First-principles data

According to PBEsol, a germanium atom occupying a silicon lattice site (site 4 of 5) in RuNi4Si10 in No. 166 (10% Ge doping) has an a of 3.844 Å, a lattice constant c of 47.73 Å, an average distance from the dopant site to its 10 nearest neighbors of 2.626 Å and a ΔV_atom/V_atom of 1.623 %.
According to PBEsol, ordered Cd0.5Zn0.5SiAs2 in No. 82 has a second-order elastic constant C33 of 99.56 GPa, a second-order elastic constant C44 of 50.15 GPa, a Poisson's ratio (Voigt–Reuss–Hill average) of 0.274, a speed of sound (longitudinal, polycrystalline) of 4.954 km s⁻¹, a transverse elastic wave velocity in the polycrystal of 2.765 km s⁻¹ and a Debye temperature from elastic constants of 324.8 K.
At the r2SCAN level, CaIr2O6(11-20) in No. 162 (slab thickness = 10.5 Å) shows an electron affinity (EA) of 5.59 eV.
At the mTASK level, ordered In0.5Ga0.5P(010) in No. 8 (slab thickness = 10.0 Å) shows an electron affinity (EA) of 3.39 eV.
According to HSE06, ordered Ag2SiSe0.5S0.5Te2 in No. 8 has a calculated electronic band gap of 1.26 eV.
According to r²SCAN+rVV10, a neutral potassium vacancy in KNa2NiO2 in No. 139 (30-atom supercell) (remark: doubtful: the average over energy may be far from the value at the Fermi level itself, and can even change the other way) has a D(E) averaged from about 0.4 eV below to about 0.4 eV above EF of 0.279 states/eV per atom and a spin polarisation near the Fermi level of -98.77 %.
According to BEEF-vdW, ordered Ba0.5Sr0.5Au2(100) in No. 71 (slab thickness = 4.7 Å) (remark: doubtful: it includes the strain energy of another functional's geometry) has a surface energy per unit area of 0.57 J/m^2.
According to SevenNet-l3i5 (machine-learned potential), Hf2NbC3 in No. 164 (remark: without LO-TO splitting) has a top zone-centre optical mode of 613 cm-1.
At the vdW-DF-C09 level, a (10-10)-oriented surface of ruthenium monoboride (RuB) in No. 194 (slab thickness = 9.8 Å) (remark: doubtful: it includes the strain energy of another functional's geometry) shows a surface energy per unit area of 2.74 J/m^2.
At the HISS level, a copper atom occupying a lead lattice site in lead dioxide (PbO2) in No. 62 (sublattice concentration 1/8) shows a net μ_spin per cell of 1 μB and a max. atomic spin moment ms of 0.483 μB.
According to HSE06, MoPt5(10-10) in No. 189 (slab thickness = 16.6 Å) has a calculated electronic band gap of 0.00 eV.
At the SCAN level, Li12TaBi3O16 in No. 160 (remark: doubtful: it includes the strain energy of another functional's geometry) shows a mixing enthalpy with respect to I-43m Li3BiO4 and I-43m Li3TaO4 of -0.550 meV/atom.
At the HISS level, Ba4Zn3 in No. 166 shows a D(E) averaged from about 0.4 eV below to about 0.4 eV above EF of 0.870 states/eV per atom.
According to PBEsol, Zr4AuGaN2(11-20) in No. 187 (slab thickness = 4.9 Å) has a work function of 3.44 eV.
According to PBEsol, Sr2Sn2SeS3 in Cm has a mixing enthalpy with respect to Cm SrSnS2 and Cm SrSnSe2 of -6.460 meV/atom.
According to r2SCAN, ordered Ta0.5Nb0.5Ni2Cu in No. 25 has a cell volume per atom of 12.4 Å³/atom.
At the PBEsol+DMFT level, Fe4Pt3Pd2 in No. 12 shows a maximum dynamically screened moment of a d shell in the paramagnetic state of 2.777 μB and an instantaneous d-shell moment (maximum over sites) of 2.937 μB.
At the PET-MAD-S 1.6 (machine-learned potential) level, a neutral sulfur antisite on the molybdenum site (site 1 of 4) in ordered MoS0.25Se1.25Te0.5 in No. 1 (24-atom supercell, referenced to the pure elements) (remark: doubtful: it includes the strain energy of another functional's geometry) shows a defect formation enthalpy ΔHf of 5.07 eV.
At the r2SCAN level, a neutral strontium vacancy (next to 4 Au and 8 Zn) in Sr2AuZn3 in No. 69 (36-atom supercell) shows an average outward displacement of the defect's nearest neighbors of -0.020 Å and a largest displacement of a host atom of 0.073 Å.
According to PET-MAD-S 1.6 (machine-learned potential), ZnNbF6 in Immm has a cell volume per atom of 15.9 Å³/atom.
According to mBEEF, Au substituting for Zn (site 2 of 3) in CaSc2Zn9 in C2/m (1 in 27) has a D(E) averaged from about 0.4 eV below to about 0.4 eV above EF of 0.550 states/eV per atom.
As measured, undoped Cu3N (anti-ReO3, Pm-3m) has an optical gap of 1.92 eV (UV-vis absorption). At the HSE06 level, a tin atom occupying a copper lattice site in cubic copper(I) nitride (sublattice concentration 1/24) shows a calculated width of the largest electronic gap close to EF of 0.348 eV and a calculated energy gap between occupied and unoccupied states of 0.000 eV.
At the r2SCAN level, CdSnTe2 in No. 123 shows a K0 of 49 GPa.
At the LDA level, Ta2Ru(110) in No. 123 (slab thickness = 6.7 Å) (remark: doubtful) shows a D(E) averaged from about 0.2 eV below to about 0.2 eV above EF of 1.045 states/eV per atom.
According to r2SCAN, S substituting for C in Si5C in P-4m2 (1 in 8) has an a of 3.643 Å, a lattice constant c of 15.16 Å, an average distance from the dopant site to its 4 nearest neighbors of 2.389 Å and a ΔV_atom/V_atom of 2.231 %.
At the PBEsol level, CoNi2 in Immm shows a D(E) averaged from about 0.2 eV below to about 0.2 eV above EF of 0.909 states/eV per atom, an avg. Fermi velocity vF of 3.204 10⁵ m/s, a spin polarisation near the Fermi level of -65.71 %, a shear modulus (VRH average) of 122.1 GPa, an E_VRH of 312.5 GPa and a max. atomic spin moment ms of 1.754 μB.
At the r²SCAN+SOC level, a chromium atom occupying a nickel lattice site in B2 nickel monoaluminide (25% Cr doping) (remark: doubtful: the average over energy may be far from the value at the Fermi level itself, and can even change the other way) shows a D(E) averaged from about 0.4 eV below to about 0.4 eV above EF of 0.565 states/eV per atom.
According to HSE06, a bismuth atom occupying a tin lattice site in Y2SnTe4 in No. 2 (sublattice concentration 1/5) (remark: doubtful: the cell isn't fully relaxed) has a calculated width of the largest electronic gap close to EF of 0.672 eV and a calculated energy gap between occupied and unoccupied states of 0.000 eV.
According to HSE06, the (10-10) surface of Ti2NiAl3 in P63/mmc (4.4 Å film) has a net spin moment of 0.45 Bohr magnetons per atom.
According to r²SCAN+D3(BJ), the (010) surface of La3ScO6 in Amm2 (18.7 Å film) has a surface energy per unit area of 1.71 J/m^2.
According to HSE12s, Cu2HgGeSSe3 in No. 8 has an electron effective mass of 0.10 m₀.
According to BLYP, a tantalum atom occupying a hafnium lattice site (site 3 of 3) in Hf5Ti2C7 in No. 2 (sublattice concentration 1/10) has a D(E) averaged from about 0.4 eV below to about 0.4 eV above EF of 0.165 states/eV per atom.